We ran HSEsol on Ti<sub>7</sub>Nb<sub>3</sub> in C2/m and found that its density of states within about 0.2 eV of the Fermi level is 1.083 states/eV per atom. We ran r²SCAN on Ir<sub>2</sub>Ni(110) in I4/mmm (film thickness 9.5 Å) and found that its density of states within about 0.2 eV of the Fermi level is 1.103 states/eV per atom. We ran GAM on a slab cut parallel to the (100) plane of BaPt<sub>2</sub>Zn<sub>4</sub> (around 8 Å in thickness, indices relative to the ordered structure's axes, outermost Zn exchanged for Ga) and found that its density of states within about 0.2 eV of the Fermi level is 0.386 states/eV per atom. When Y<sub>2</sub>CoAl<sub>4</sub>Ge<sub>2</sub> in I4/mmm is calculated with r²SCAN+rVV10, the density of states within about 0.2 eV of the Fermi level is 0.223 states/eV per atom. We ran r²SCAN on Ga2SbS4 in I4/m and found that its density of states within about 0.2 eV of the Fermi level is 0.647 states/eV per atom. We ran HSE06 on the (100) surface of SrNi2Si2N in I4/mmm (9.5 Å film) and found that its density of states within about 0.2 eV of the Fermi level is 0.346 states/eV per atom. When V<sub>2</sub>Pd in P4/nmm is calculated with PBEsol, the density of states within about 0.2 eV of the Fermi level is 0.889 states/eV per atom, the shear modulus (Hill average) is 56.27 GPa, the Young's modulus (Hill average) is 154.4 GPa, the elastic constant C11 is 279.5 GPa, the elastic constant C12 is 158.8 GPa and the elastic constant C13 is 169.2 GPa. We ran PBEsol+SOC on CaMnIrGe<sub>2</sub>(100) in I-4m2 (film thickness 4.0 Å) and found that its density of states within about 0.2 eV of the Fermi level is 0.671 states/eV per atom, its largest spin moment on one atom is 3.644 μB and its largest orbital moment on one atom, in size is 0.044 μB. We ran HISS on TiRh<sub>2</sub>Al(100) in I4/mmm (film thickness 4.1 Å) and found that its density of states within about 0.2 eV of the Fermi level is 0.566 states/eV per atom. When a slab cut parallel to the (0001) plane of Sc<sub>2</sub>Ni<sub>6</sub>Si (around 11 Å in thickness, indices relative to the ordered structure's axes, outermost Ni exchanged for Pd) is calculated with r²SCAN, the density of states within about 0.2 eV of the Fermi level is 0.472 states/eV per atom. When V<sub>4</sub>MoPt<sub>5</sub> in P4/mmm is calculated with r²SCAN, the density of states within about 0.2 eV of the Fermi level is 0.665 states/eV per atom. We ran LDA on Sr<sub>2</sub>Ir<sub>2</sub>Sn(100) in C2/c (film thickness 9.9 Å) and found that its density of states within about 0.2 eV of the Fermi level is 0.836 states/eV per atom. When the (0001) surface of Ag3Ga2 in R-3 (10.7 Å film) is calculated with PBEsol, the density of states within about 0.2 eV of the Fermi level is 0.275 states/eV per atom. We ran r²SCAN on the (0001) surface of IrCo2Al4 in R-3m (12.9 Å film) and found that its density of states within about 0.2 eV of the Fermi level is 0.589 states/eV per atom. When Sr<sub>2</sub>Pd<sub>2</sub>In<sub>3</sub>(001) in C2/m (film thickness 7.0 Å) is calculated with PBEsol (remark: doubtful), the density of states within about 0.2 eV of the Fermi level is 0.790 states/eV per atom. When W<sub>2</sub>Mo in I4/mmm is calculated with OFR2, the density of states within about 0.2 eV of the Fermi level is 0.493 states/eV per atom and the mean Fermi velocity is 7.206 10⁵ m/s. We ran SOGGA on a slab cut parallel to the (110) plane of YAlSi (around 7 Å in thickness, indices relative to the ordered structure's axes, outermost Al exchanged for In) and found that its density of states within about 0.2 eV of the Fermi level is 0.463 states/eV per atom. When the (110) surface of Sc5PdNi4 in P4/mmm (6.7 Å film) is calculated with HSE06 (remark: doubtful), the density of states within about 0.2 eV of the Fermi level is 0.561 states/eV per atom. We ran HSE06 on V<sub>3</sub>B<sub>2</sub> in P4/mbm and found that its density of states within about 0.2 eV of the Fermi level is 0.245 states/eV per atom. When HfPd<sub>2</sub>Ag in P4/mmm is calculated with PBEsol, the density of states within about 0.2 eV of the Fermi level is 0.315 states/eV per atom, the mean Fermi velocity is 6.634 10⁵ m/s, the shear modulus (Hill average) is 54.86 GPa, the Young's modulus (Hill average) is 148.3 GPa, the elastic constant C11 is 208.2 GPa and the elastic constant C12 is 179.6 GPa. When the (100) surface of VIr5 in Cmmm (3.8 Å film) is calculated with PBEsol, the density of states within about 0.2 eV of the Fermi level is 1.574 states/eV per atom. When MgTiZn<sub>2</sub>(110) in Fm-3m (film thickness 6.7 Å) is calculated with r²SCAN, the density of states within about 0.2 eV of the Fermi level is 0.630 states/eV per atom. We ran r²SCAN+rVV10 on the (100) surface of Ca2Ni2GaC in Immm (4.0 Å film) and found that its density of states within about 0.2 eV of the Fermi level is 1.075 states/eV per atom. We ran HSE06 on Ti<sub>7</sub>Cr<sub>6</sub>(10-11) in R-3m (film thickness 12.3 Å) and found that its density of states within about 0.2 eV of the Fermi level is 0.715 states/eV per atom.